Simulation summary

Compound  System  Theory  Remark  Indium-115 isotropic HFC constant [MHz]  b(¹¹⁵In) (A∥ = a + 2b) [MHz]
bixbyite diindium trioxide  Be atom occupying an In lattice site (Be_In), charge 0, spin 1/2, on the In site with 6 O at a mean 2.19 Å, about C1 symmetry, nucleus: In with 6 O at 2.13 to 2.28 Å, 4.75 Å from the atom with the most spin  DD-PBE0 on HSE06 geometries  a lower, rearranged state exists; the isotropic part lacks core polarization  -39.7  1.84